Computed values

1. Cd3Zn3S4Te2 (space group Cm), neutral Te-on-Zn antisite (site 1 of 3), 36-atom cell, from the pure elements: r2SCAN+SOC (remark: doubtful: it includes the strain energy of another functional's geometry) formation energy 2.58 eV
2. Ba2Pd6SiP (space group R-3m), neutral Ba vacancy, 30-atom cell, from the pure elements: r2SCAN+SOC (remark: doubtful: it includes the strain energy of another functional's geometry) formation energy 3.55 eV
3. Pd6CuGa (space group No. 123), neutral C at an interstitial site (C_i), relative to the pure elements, supercell of 32 atoms: LDA (remark: doubtful: it includes the strain energy of another functional's geometry) formation energy 1.26 eV
4. MoCo5PtAl (space group No. 38), neutral Co-on-Mo antisite defect (Co_Mo), relative to the pure elements, supercell of 32 atoms: PBEsol formation energy 0.43 eV
5. PdCu4Sb (space group F-43m), neutral Sb vacancy, 24-atom cell, from the pure elements: PBEsol formation energy 2.35 eV
6. V5RhSi2 (space group P-4m2), neutral Si vacancy, 32-atom cell, from the pure elements: PBEsol formation energy 4.36 eV
7. CrNiGe (space group Cmcm), neutral Ge vacancy, 24-atom cell, from the pure elements: PBEsol formation energy 2.56 eV
8. Ti7WCu8 (space group No. 38), neutral Ti vacancy (V_Ti) (site 2 of 5), relative to the pure elements, supercell of 32 atoms: PBEsol formation energy 3.10 eV
9. Hf2Zr2TiN5 (space group No. 107), neutral Zr-on-Hf antisite defect (Zr_Hf) (site 1 of 2), relative to the pure elements, supercell of 50 atoms: HSE06 (remark: doubtful: it includes the strain energy of another functional's geometry) formation energy -0.21 eV
10. Ti5Ru4Al (space group No. 123), neutral Ti-on-Al antisite defect (Ti_Al), relative to the pure elements, supercell of 40 atoms: SG4 (remark: doubtful: it includes the strain energy of another functional's geometry) formation energy 0.08 eV
11. TiRuSi (space group No. 62), neutral Ti-on-Si antisite defect (Ti_Si), relative to the pure elements, supercell of 24 atoms: r2SCAN formation energy 2.18 eV
12. SrCu2SnSb2 (space group No. 164), neutral Sb vacancy (V_Sb), relative to the pure elements, supercell of 24 atoms: BEEF-vdW (remark: doubtful: it includes the strain energy of another functional's geometry) formation energy 1.95 eV
13. PtPd9Bi2 (space group No. 123), neutral Bi vacancy (V_Bi), relative to the pure elements, supercell of 24 atoms: SCAN+rVV10 (remark: doubtful: it includes the strain energy of another functional's geometry) formation energy 2.78 eV
14. Ni4AuIn (space group No. 216), neutral Ni vacancy (V_Ni), relative to the pure elements, supercell of 24 atoms: AM05 (remark: doubtful: it includes the strain energy of another functional's geometry) formation energy 0.96 eV
15. RbK3Na2As2 (space group No. 156), neutral Na vacancy (V_Na) (site 2 of 2), relative to the pure elements, supercell of 32 atoms: HSE06 (remark: doubtful: it includes the strain energy of another functional's geometry) formation energy 1.42 eV
16. Pt2Pd5Al (space group No. 55), neutral Pd vacancy (V_Pd) (site 3 of 3), relative to the pure elements, supercell of 32 atoms: PET-OMAD-S (machine-learned potential) formation energy 1.50 eV
17. BaMnZnF6 (space group No. 149), neutral F vacancy (V_F), relative to the pure elements, supercell of 27 atoms: r2SCAN formation energy 5.66 eV
18. Zr3Nb2CN4 (space group No. 8), neutral C-on-N antisite defect (C_N) (site 1 of 4), relative to the pure elements, supercell of 30 atoms: r2SCAN formation energy 1.19 eV
19. Pt5TlAs (space group P4/mmm), neutral As vacancy, 28-atom cell, from the pure elements: optB88-vdW (remark: doubtful: it includes the strain energy of another functional's geometry) formation energy 1.93 eV
20. In2AlAsSb2 (space group No. 6), neutral Sb-on-In antisite defect (Sb_In) (site 4 of 4), relative to the pure elements, supercell of 24 atoms: r2SCAN+SOC (remark: doubtful: it includes the strain energy of another functional's geometry) formation energy 1.72 eV
21. CoAl11 (space group No. 164), neutral B at an interstitial site (B_i), 48-site supercell, μ_Co at the Co-rich limit: optB86b-vdW (remark: doubtful: it includes the strain energy of another functional's geometry) formation energy 0.98 eV
22. Mg6Pt5Au (space group No. 10), neutral Au-on-Mg antisite defect (Au_Mg) (next to 2 Au, 4 Mg and 6 Pt), relative to the pure elements, supercell of 24 atoms: HSE06 (remark: doubtful: it includes the strain energy of another functional's geometry) formation energy 1.26 eV
23. Ga2AlBAs4 (space group No. 111), neutral As vacancy (V_As), relative to the pure elements, supercell of 64 atoms: PBEsol+D3 (remark: doubtful: it includes the strain energy of another functional's geometry) formation energy 2.57 eV
24. In3Ga3PAs5 (space group No. 6), neutral In-on-Ga antisite defect (In_Ga) (site 2 of 3), relative to the pure elements, supercell of 24 atoms: PBEsol formation energy 0.31 eV
25. Pb4SnS5 (space group No. 12), neutral Pb vacancy (V_Pb) (site 1 of 2), relative to the pure elements, supercell of 30 atoms: LDA (remark: doubtful: it includes the strain energy of another functional's geometry) formation energy 1.81 eV
26. Mg2IrInO6 (space group R3), neutral Mg vacancy (site 2 of 2), 40-atom cell, from the pure elements: vdW-DF-cx (remark: not the ground state; doubtful: it includes the strain energy of another functional's geometry) formation energy 6.41 eV
27. TaW3Se7Te (space group No. 156), neutral Se vacancy (V_Se) (site 6 of 7), relative to the pure elements, supercell of 48 atoms: PET-MAD-S 1.6 (machine-learned potential) (remark: doubtful: it includes the strain energy of another functional's geometry) formation energy 3.62 eV
28. SrCu3O4 (space group No. 65), neutral interstitial Cu (Cu_i), relative to the pure elements, supercell of 32 atoms: HSE06 (remark: doubtful: it includes the strain energy of another functional's geometry) formation energy 2.60 eV
29. In9SnBi2 (space group P4/mmm), neutral In-on-Bi antisite, 24-atom cell, from the pure elements: r2SCAN+SOC (remark: doubtful: it includes the strain energy of another functional's geometry) formation energy -0.29 eV
30. LaCuAuGe2 (space group No. 119), neutral Au-on-La antisite defect (Au_La), relative to the pure elements, supercell of 25 atoms: vdW-DF-cx (remark: doubtful: it includes the strain energy of another functional's geometry) formation energy 4.91 eV
31. YSc2Al3N6 (space group P-3m1), neutral Al-on-Y antisite, 48-atom cell, from the pure elements: SevenNet-0+D3(BJ) (machine-learned potential) formation energy 0.80 eV
32. MgY3Sc3Se8 (space group No. 166), neutral Y vacancy (V_Y), relative to the pure elements, supercell of 30 atoms: r2SCAN formation energy 1.69 eV